First-principles data

Crystal; Case; Theory; Remark; CBM depth below vacuum [eV]
Bi3SbTe6; sheet, +1.5% biaxial strain in its plane; PBE+D3(BJ); doubtful; 3.8